Q: What does r2SCAN+SOC give for Cs3PbGe2Br9 (P-3m1)?
A: The spin splitting of the valence band is 0.00 meV, the VB spin-splitting coefficient α is 0.00 eV Å, the conduction-band split-off energy is 0.76 eV, the spin-orbit-induced spin splitting in the conduction band is 0.00 meV and the conduction-band spin-splitting coefficient α is 0.00 eV Å.

Task: estimate the r2SCAN result for YNi4In (F-43m).
Answer: absorption cross section per unit volume of a small sphere in water from 400 to 700 nm 21 μm²/μm³ and absorption cross section per unit volume of a small sphere in water from 700 to 1350 nm 4.3 μm²/μm³

Task: estimate the r2SCAN shifted to the HSE06 gap result for LiAg2(BF4)F2 (No. 1).
Answer: direct absorption onset at α = 1 μm⁻¹ 4.05 eV, theoretical absorption threshold measured from the band-gap energy 0.46 eV, direct absorption onset at α = 10 μm⁻¹ 6.16 eV, direct absorption coefficient at 589 nm 0.00 per μm and limiting efficiency of a 0.5-micrometre-thick solar cell based on the direct absorption spectrum 0.3 %

Q: What does r2SCAN give for Sc4SnBiN2 (No. 187)?
A: The Sc 3d PDOS at E_F (states/eV/Sc atom) is 0.78, the Sn 5s PDOS at E_F (states/eV/Sn atom) is 0.018, the Sn 5p PDOS at E_F (states/eV/Sn atom) is 0.17, the Bi 6s PDOS at E_F (states/eV/Bi atom) is 0.024, the Bi 6p PDOS at E_F (states/eV/Bi atom) is 0.45 and the N 2p PDOS at E_F (states/eV/N atom) is 0.045.

Q: What does r2SCAN give for La8Co3Pt2 (No. 12)?
A: The density of states at the Fermi level is 0.70 per eV per atom.

Task: estimate the r2SCAN result for the 193Ir Mössbauer spectrum of MgTaRhIr (No. 119).
Answer: Ir Mössbauer shift δ (w.r.t. Ir metal) 1.07 mm/s

Q: What does r2SCAN+SOC give for KNaGa2I4 (P2/m)?
A: The r²SCAN energy gap with spin-orbit interaction is 2.72 eV.

Q: What does r2SCAN give for cubic Laves phase YbFe2?
A: The real part of the dielectric function at 633 nm is -1.1 and the imaginary permittivity ε″ at 633 nm is 21.

Task: estimate the r2SCAN result for Sr2Pt4Zn3Al (No. 115).
Answer: DOS(E_F) (with SOC) 0.36 per eV per atom

Q: What does r2SCAN give for Co2Ir (C2/m)?
A: The saturation magnetic polarisation J_s is 1.53 T and the spin polarisation at the Fermi level is -53 %.

Q: What does r2SCAN give for KPdF3 (No. 221)?
A: The shear modulus G is 26.4 GPa, the E-modulus is 71.0 GPa, the Poisson's ratio is 0.34, the volumetric mass density is 4.34 g/cm^3, the bulk modulus is 75.6 GPa and the universal elastic anisotropy index is 3.6.
When KPdF3 (orthorhombic, GdFeO3 type, Pnma) is measured, the density is 4.4 g/cm³ (calculated from X-ray cell).

Q: What does r2SCAN+U give for AgMnO3 (No. 65)?
A: The Ag 4d PDOS at E_F (states/eV/Ag atom) is 0.46, the Mn 3d PDOS at E_F (states/eV/Mn atom) is 0.17 and the O 2p PDOS at E_F (states/eV/O atom) is 0.24.